DFT results

formula & symmetry & case & theory & remark & result \\
\hline
YRh2B2C & I4/mmm & r2SCAN structure & HSE06 + Boltzmann transport with a constant mean free path & the same calculation in r2SCAN missed its lab check & apparent charge-carrier density from the modulus of the mean Hall constant at 295 K 2.77 ×10²² cm⁻³; 295 K Hall mobility per nm of MFP 1.51 cm² V⁻¹ s⁻¹ \\
niobium silicide Nb$_{3}$Si$_{2}$ & P4/mbm & r2SCAN-relaxed structure & r2SCAN + SOC + Boltzmann transport with a constant mean free path & the same calculation in r2SCAN missed its lab check & apparent charge-carrier density from the modulus of the mean Hall constant at 295 K 2.15 ×10²² cm⁻³; 295 K Hall mobility per nm of MFP 2.15 cm² V⁻¹ s⁻¹ \\
sudburyite (PdSb) & P63/mmc & r2SCAN structure & r2SCAN + Boltzmann transport with a constant mean free path & this method missed its lab check & apparent charge-carrier density from the modulus of the mean Hall constant at 295 K 6.55 ×10²² cm⁻³; 295 K Hall mobility per nm of MFP 0.927 cm² V⁻¹ s⁻¹ \\
Li-Sn compound Li$_{13}$Sn$_{5}$ & P-3m1 & r2SCAN-relaxed structure & HSE06 + Boltzmann transport with a constant mean free path & the same calculation in r2SCAN missed its lab check; so anisotropic that a polycrystal's value can lie far from the mean & apparent charge-carrier density from the modulus of the mean Hall constant at 295 K 1.49 ×10²² cm⁻³; 295 K Hall mobility per nm of MFP 1.63 cm² V⁻¹ s⁻¹ \\
cubic Laves phase LaNi$_{2}$ & - & r2SCAN-relaxed structure & HSE06 + Boltzmann transport with a constant mean free path & the same calculation in r2SCAN missed its lab check & apparent charge-carrier density from the modulus of the mean Hall constant at 295 K 1.70 ×10²² cm⁻³; 295 K Hall mobility per nm of MFP 2.33 cm² V⁻¹ s⁻¹ \\
La3Sn7 & Cmmm & r2SCAN structure, axes a < c < b & PBEsol + Boltzmann transport with a constant mean free path & the same calculation in r2SCAN missed its lab check & apparent charge-carrier density from the modulus of the mean Hall constant at 295 K 3.31 ×10²² cm⁻³; 295 K Hall mobility per nm of MFP 0.788 cm² V⁻¹ s⁻¹ \\
lanthanum iron phosphide LaFe$_{4}$P$_{12}$ & Im-3 & r2SCAN-relaxed structure & r2SCAN + SOC + Boltzmann transport with a constant mean free path & the same calculation in r2SCAN missed its lab check & apparent charge-carrier density from the modulus of the mean Hall constant at 295 K 0.863 ×10²² cm⁻³; 295 K Hall mobility per nm of MFP 2.00 cm² V⁻¹ s⁻¹ \\
hafnium diantimonide & P4/nmm & r2SCAN-relaxed structure & LAK + Boltzmann transport with a constant mean free path & the same calculation in r2SCAN missed its lab check; may not be converged; so anisotropic that a polycrystal's value can lie far from the mean & apparent charge-carrier density from the modulus of the mean Hall constant at 295 K 1.60 ×10²² cm⁻³; 295 K Hall mobility per nm of MFP 2.03 cm² V⁻¹ s⁻¹ \\
lanthanum nickel silicide LaNi$_{4}$Si & Cmmm & relaxed using the r2SCAN functional, c the shortest axis and b the longest & PBEsol + Boltzmann transport with a constant mean free path & the same calculation in r2SCAN missed its lab check & apparent charge-carrier density from the modulus of the mean Hall constant at 295 K 6.87 ×10²² cm⁻³; 295 K Hall mobility per nm of MFP 0.764 cm² V⁻¹ s⁻¹ \\
LaPt2B & P6222 & r2SCAN structure & r2SCAN + SOC + Boltzmann transport with a constant mean free path & the same calculation in r2SCAN missed its lab check & apparent charge-carrier density from the modulus of the mean Hall constant at 295 K 1.13 ×10²² cm⁻³; 295 K Hall mobility per nm of MFP 1.65 cm² V⁻¹ s⁻¹ \\
LiMgPdSn & F-43m & r2SCAN structure & LAK + Boltzmann transport with a constant mean free path & the same calculation in r2SCAN missed its lab check & apparent charge-carrier density from the modulus of the mean Hall constant at 295 K 2.40 ×10²² cm⁻³; 295 K Hall mobility per nm of MFP 2.15 cm² V⁻¹ s⁻¹ \\
CsCu4Se3 & P4/mmm & r2SCAN structure & HSE06 + Boltzmann transport with a constant mean free path & the same calculation in r2SCAN missed its lab check; so anisotropic that a polycrystal's value can lie far from the mean & apparent charge-carrier density from the modulus of the mean Hall constant at 295 K 0.657 ×10²² cm⁻³; 295 K Hall mobility per nm of MFP 2.87 cm² V⁻¹ s⁻¹ \\
Pb$_{2}$P$_{3}$O$_{10}$ & Cm & relaxed using the r2SCAN functional, c the shortest axis and b the longest & PBEsol + Boltzmann transport with a constant mean free path & the same calculation in r2SCAN missed its lab check; so anisotropic that a polycrystal's value can lie far from the mean & apparent charge-carrier density from the modulus of the mean Hall constant at 295 K 1.26 ×10²² cm⁻³; 295 K Hall mobility per nm of MFP 1.17 cm² V⁻¹ s⁻¹ \\
Lu5Ir2 & C2/c & r2SCAN structure, axes b < c < a & HSE06 + Boltzmann transport with a constant mean free path & the same calculation in r2SCAN missed its lab check & apparent charge-carrier density from the modulus of the mean Hall constant at 295 K 0.897 ×10²² cm⁻³; 295 K Hall mobility per nm of MFP 2.03 cm² V⁻¹ s⁻¹ \\
ZrGeTe & P4/nmm & r2SCAN-relaxed structure & PBEsol + Boltzmann transport with a constant mean free path & the same calculation in r2SCAN missed its lab check; so anisotropic that a polycrystal's value can lie far from the mean & apparent charge-carrier density from the modulus of the mean Hall constant at 295 K 0.463 ×10²² cm⁻³; 295 K Hall mobility per nm of MFP 4.28 cm² V⁻¹ s⁻¹ \\
lithium palladium antimonide Li$_{2}$PdSb & F-43m & r2SCAN-relaxed structure & PBEsol + Boltzmann transport with a constant mean free path & the same calculation in r2SCAN missed its lab check & apparent charge-carrier density from the modulus of the mean Hall constant at 295 K 2.53 ×10²² cm⁻³; 295 K Hall mobility per nm of MFP 2.12 cm² V⁻¹ s⁻¹ \\
Zr-Ni-Al compound ZrNiAl & P-62m & r2SCAN-relaxed structure & HSE06 + Boltzmann transport with a constant mean free path & the same calculation in r2SCAN missed its lab check; so anisotropic that a polycrystal's value can lie far from the mean & apparent charge-carrier density from the modulus of the mean Hall constant at 295 K 0.295 ×10²² cm⁻³ \\
yttrium ruthenium silicide YRuSi & Pnma & structure optimized with r2SCAN, axes chosen so that c > a > b & r2SCAN + Boltzmann transport with a constant mean free path & this method missed its lab check; so anisotropic that a polycrystal's value can lie far from the mean & apparent charge-carrier density from the modulus of the mean Hall constant at 295 K 0.977 ×10²² cm⁻³; 295 K Hall mobility per nm of MFP 3.81 cm² V⁻¹ s⁻¹ \\
half-Heusler MgPdSb & F-43m & r2SCAN structure & PBEsol + Boltzmann transport with a constant mean free path & the same calculation in r2SCAN missed its lab check & apparent charge-carrier density from the modulus of the mean Hall constant at 295 K 2.76 ×10²² cm⁻³; 295 K Hall mobility per nm of MFP 1.98 cm² V⁻¹ s⁻¹ \\
Hf-Ir-Sn compound HfIrSn & P-62m & r2SCAN-relaxed structure & r2SCAN + SOC + Boltzmann transport with a constant mean free path & the same calculation in r2SCAN missed its lab check; so anisotropic that a polycrystal's value can lie far from the mean; numerically unsure, as it hardly conducts in one direction & apparent charge-carrier density from the modulus of the mean Hall constant at 295 K 0.0942 ×10²² cm⁻³ \\
nickel bismuth sulfide Ni$_{3}$Bi$_{2}$S$_{2}$ & C2/m & r2SCAN-relaxed structure, c < b < a & r2SCAN + Boltzmann transport with a constant mean free path & this method missed its lab check; the bands' parts of the mean Hall coefficient nearly cancel, so unequal scattering could change even its sign & apparent charge-carrier density from the modulus of the mean Hall constant at 295 K 5.45 ×10²² cm⁻³; 295 K Hall mobility per nm of MFP 0.532 cm² V⁻¹ s⁻¹ \\
K-Au-Sn compound KAu$_{3}$Sn$_{3}$ & Pmmn & relaxed using the r2SCAN functional, a the shortest axis and c the longest & r2SCAN + SOC + Boltzmann transport with a constant mean free path & the same calculation in r2SCAN missed its lab check & apparent charge-carrier density from the modulus of the mean Hall constant at 295 K 7.76 ×10²² cm⁻³; 295 K Hall mobility per nm of MFP 0.372 cm² V⁻¹ s⁻¹ \\
Sc-Pd-Ga compound ScPdGa & Pnma & structure optimized with r2SCAN, axes chosen so that c > a > b & PBEsol + Boltzmann transport with a constant mean free path & the same calculation in r2SCAN missed its lab check; so anisotropic that a polycrystal's value can lie far from the mean & apparent charge-carrier density from the modulus of the mean Hall constant at 295 K 7.23 ×10²² cm⁻³; 295 K Hall mobility per nm of MFP 0.660 cm² V⁻¹ s⁻¹ \\
ThSi2-type yttrium disilicide & I4$_{1}$/amd & r2SCAN-relaxed structure & r2SCAN + Boltzmann transport with a constant mean free path & this method missed its lab check & apparent charge-carrier density from the modulus of the mean Hall constant at 295 K 2.97 ×10²² cm⁻³; 295 K Hall mobility per nm of MFP 1.70 cm² V⁻¹ s⁻¹ \\